Calculated properties

## ZB GaAs, substitutional bismuth impurity at the arsenic site (BiAs), charge-neutral
PBEsol (partly with r2SCAN force constants) + T-matrix and Boltzmann transport results
remark: the same calculation in r2SCAN missed its lab check
defect concentration nd that lowers κL by 10% at room temperature: 6e+18 per cm³
defect concentration nd that lowers κL by 50% at room temperature: 1.6e+20 per cm³

## rutile GeO2 in P42/mnm, F on O's site, charge +1, no free-carrier scattering, averaged over directions
HSE06 (partly with r2SCAN force constants) + T-matrix and Boltzmann transport results
remark: the same calculation in r2SCAN missed its lab check on dopants that give free carriers; the defect's scattering is probably a little low
defect concentration nd that lowers κL by 10% at room temperature: 1.2e+20 per cm³

## diamond cubic Si, chlorine substitutional (ClSi), q = +1, no scattering by free electrons or holes
r2SCAN + T-matrix and Boltzmann transport results
remark: this method missed its lab check on dopants that give free carriers; rough, as its electronic state depends on the k-points; rough, as an atom is too loosely held to be harmonic; its structure depends on the supercell's size
defect concentration nd that lowers κL by 10% at room temperature: 1.9e+18 per cm³
defect concentration nd that lowers κL by 50% at room temperature: 4e+19 per cm³

## β-Si3N4, substitutional indium impurity at the silicon site (InSi), charge state -1, free-carrier scattering neglected, directionally averaged
PBEsol (partly with r2SCAN force constants) + T-matrix and Boltzmann transport results
remark: the same calculation in r2SCAN missed its lab check on dopants that give free carriers; the defect's scattering is probably a little low; may not be converged in the phonon mesh; this method makes the pure crystal's conductivity far too high; a defect's relative effect may be much too large
defect concentration nd that lowers κL by 10% at room temperature: 2.2e+18 per cm³
defect concentration nd that lowers κL by 50% at room temperature: 3.6e+19 per cm³

## w-AlN, hydrogen interstitial (H_i), charge state +1, free-carrier scattering neglected, directionally averaged
PBEsol (partly with r2SCAN force constants) + T-matrix and Boltzmann transport results
remark: the same calculation in r2SCAN missed its lab check on dopants that give free carriers; the defect's scattering is probably a little low; rough, as an atom is too loosely held to be harmonic
defect concentration nd that lowers κL by 10% at room temperature: 1.8e+18 per cm³
defect concentration nd that lowers κL by 50% at room temperature: 4.7e+19 per cm³

## sapphire (Al2O3), substitutional potassium impurity at the aluminum site (KAl), -2 charge state, K relaxed off-center, excluding scattering by free carriers, orientationally averaged
r2SCAN + T-matrix and Boltzmann transport results
remark: this method missed its lab check on dopants that give free carriers; the defect's scattering is probably a little low
defect concentration nd that lowers κL by 10% at room temperature: 2.6e+19 per cm³
defect concentration nd that lowers κL by 50% at room temperature: 4.6e+20 per cm³

## ZnInGaO4 in R3m, substitutional sodium impurity at the gallium site (NaGa), modeled as ordered, net charge -2 per defect, ignoring phonon scattering by free carriers, mean over all directions
PBEsol (partly with r2SCAN force constants) + T-matrix and Boltzmann transport results
remark: the same calculation in r2SCAN missed its lab check on dopants that give free carriers; the defect's scattering is probably a little low; the real, disordered material conducts heat much less well
defect concentration nd that lowers κL by 10% at room temperature: 5.8e+19 per cm³

## bromellite (BeO), substitutional carbon impurity at the beryllium site (CBe), charge state +2, free-carrier scattering neglected, directionally averaged
r2SCAN + T-matrix and Boltzmann transport results
remark: this method missed its lab check on dopants that give free carriers; the defect's scattering is probably a little low
defect concentration nd that lowers κL by 10% at room temperature: 6.5e+18 per cm³
defect concentration nd that lowers κL by 50% at room temperature: 9.9e+19 per cm³

## beta-Ga2O3 in C2/m, hydrogen interstitial (H_i), charge state +1, free-carrier scattering neglected, directionally averaged
HSE06 (partly with r2SCAN force constants) + T-matrix and Boltzmann transport results
remark: the same calculation in r2SCAN missed its lab check on dopants that give free carriers; the defect's scattering is probably a little low
defect concentration nd that lowers κL by 10% at room temperature: 2.3e+20 per cm³

## 4H-SiC in P63mc, Pb on C's site, 4H polytype, hexagonal (h) C site, neutral, averaged over directions
r2SCAN + T-matrix and Boltzmann transport results
remark: this method missed its lab check
defect concentration nd that lowers κL by 10% at room temperature: 1.5e+18 per cm³
defect concentration nd that lowers κL by 50% at room temperature: 2.8e+19 per cm³

## cubic AlP, V_Al, q = -3, no scattering by free electrons or holes
HSE06 (partly with r2SCAN force constants) + T-matrix and Boltzmann transport results
remark: the same calculation in r2SCAN missed its lab check on dopants that give free carriers; the defect's scattering is probably a little low; the change in the bonds probably reaches beyond the atoms calculated; a lower structure may have been missed; this charge state may not be the stable one
defect concentration nd that lowers κL by 10% at room temperature: 4.1e+18 per cm³
defect concentration nd that lowers κL by 50% at room temperature: 5.9e+19 per cm³

## zinc-blende Ge0.5Si0.5 in F-43m, substitutional oxygen impurity at the germanium site (OGe), ordered model, charge state 0, off-center O after relaxation, akin to a vacancy–interstitial complex
r2SCAN + T-matrix and Boltzmann transport results
remark: this method missed its lab check; the real, disordered material conducts heat much less well
defect concentration nd that lowers κL by 10% at room temperature: 1.1e+18 per cm³
defect concentration nd that lowers κL by 50% at room temperature: 1.8e+19 per cm³

## bixbyite In2O3 in Ia-3, substitutional gallium impurity at the indium site (GaIn), In(S6) site, q = 0
PBEsol (partly with r2SCAN force constants) + T-matrix and Boltzmann transport results
remark: the same calculation in r2SCAN missed its lab check
defect concentration nd that lowers κL by 10% at room temperature: 4.5e+20 per cm³

## zinc-blende BP, substitutional arsenic impurity at the phosphorus site (AsP), charge-neutral
PBEsol (partly with r2SCAN force constants) + T-matrix and Boltzmann transport results
remark: the same calculation in r2SCAN missed its lab check
defect concentration nd that lowers κL by 10% at room temperature: 2.5e+18 per cm³
defect concentration nd that lowers κL by 50% at room temperature: 5.6e+19 per cm³

## zinc-blende GaP, copper interstitial (Cu_i), q = +1, no scattering by free electrons or holes
HSE06 (partly with r2SCAN force constants) + T-matrix and Boltzmann transport results
remark: the same calculation in r2SCAN missed its lab check on dopants that give free carriers; the defect's scattering is probably a little low; may not be converged in the phonon mesh
defect concentration nd that lowers κL by 10% at room temperature: 9.5e+17 per cm³
defect concentration nd that lowers κL by 50% at room temperature: 2.7e+19 per cm³

## C in Fd-3m, nitrogen interstitial (N_i), q = -1, no scattering by free electrons or holes
HSE06 (partly with r2SCAN force constants) + T-matrix and Boltzmann transport results
remark: the same calculation in r2SCAN missed its lab check on dopants that give free carriers; from a small supercell, whose images affect the defect strongly
defect concentration nd that lowers κL by 10% at room temperature: 3e+18 per cm³
defect concentration nd that lowers κL by 50% at room temperature: 4.6e+19 per cm³

## cubic BAs, tantalum interstitial (Ta_i), q = +1, no scattering by free electrons or holes
PBEsol (partly with r2SCAN force constants) + T-matrix and Boltzmann transport results
remark: the same calculation in r2SCAN missed its lab check on dopants that give free carriers; from a small supercell, whose images affect the defect strongly
defect concentration nd that lowers κL by 10% at room temperature: 2.3e+17 per cm³
defect concentration nd that lowers κL by 50% at room temperature: 2.3e+18 per cm³

## zinc-blende InAs, V_In, q = -3, no scattering by free electrons or holes
PBEsol (partly with r2SCAN force constants) + T-matrix and Boltzmann transport results
remark: the same calculation in r2SCAN missed its lab check on dopants that give free carriers; the defect's scattering is probably a little low; from a small supercell, whose images affect the defect strongly; the host's gap nearly or wholly closes in this functional; a lower structure may have been missed; this charge state may not be the stable one
defect concentration nd that lowers κL by 10% at room temperature: 2.4e+18 per cm³
defect concentration nd that lowers κL by 50% at room temperature: 3.7e+19 per cm³

## zinc-blende AlAs in F-43m, C on Al's site, neutral, 1 unpaired electron
r2SCAN + T-matrix and Boltzmann transport results
remark: this method missed its lab check; leaves out scattering by the defect's spin or reorientation; the change in the bonds probably reaches beyond the atoms calculated
defect concentration nd that lowers κL by 10% at room temperature: 8.9e+18 per cm³
defect concentration nd that lowers κL by 50% at room temperature: 1.1e+20 per cm³

## BN in F-43m, substitutional phosphorus impurity at the boron site (PB), +1 charge state with 1 unpaired e⁻, excluding scattering by free carriers
PBEsol (partly with r2SCAN force constants) + T-matrix and Boltzmann transport results
remark: the same calculation in r2SCAN missed its lab check on dopants that give free carriers; the defect's scattering is probably a little low; leaves out scattering by the defect's spin or reorientation
defect concentration nd that lowers κL by 10% at room temperature: 6.9e+18 per cm³
defect concentration nd that lowers κL by 50% at room temperature: 1.2e+20 per cm³

## wurtzite ZnO, substitutional bismuth impurity at the zinc site (BiZn), charge state +1, free-carrier scattering neglected, directionally averaged
HSE06 (partly with r2SCAN force constants) + T-matrix and Boltzmann transport results
remark: the same calculation in r2SCAN missed its lab check on dopants that give free carriers; the defect's scattering is probably a little low
defect concentration nd that lowers κL by 10% at room temperature: 3e+18 per cm³
defect concentration nd that lowers κL by 50% at room temperature: 7.6e+19 per cm³

## wurtzite GaN in P63mc, P on Ga's site, charge +2, no free-carrier scattering, averaged over directions
PBEsol (partly with r2SCAN force constants) + T-matrix and Boltzmann transport results
remark: the same calculation in r2SCAN missed its lab check on dopants that give free carriers; the defect's scattering is probably a little low
defect concentration nd that lowers κL by 10% at room temperature: 9.6e+18 per cm³
defect concentration nd that lowers κL by 50% at room temperature: 2.4e+20 per cm³

## zinc-blende InP, V_P, q = +3, no scattering by free electrons or holes
r2SCAN + T-matrix and Boltzmann transport results
remark: this method missed its lab check on dopants that give free carriers; the defect's scattering is probably a little low; a lower structure may have been missed; this charge state may not be the stable one
defect concentration nd that lowers κL by 10% at room temperature: 5.2e+17 per cm³
defect concentration nd that lowers κL by 50% at room temperature: 1.2e+19 per cm³

## zinc-blende AlSb, substitutional germanium impurity at the antimony site (GeSb), q = -1, no scattering by free electrons or holes
r2SCAN + T-matrix and Boltzmann transport results
remark: this method missed its lab check on dopants that give free carriers; the defect's scattering is probably a little low
defect concentration nd that lowers κL by 10% at room temperature: 1.4e+19 per cm³
defect concentration nd that lowers κL by 50% at room temperature: 2.7e+20 per cm³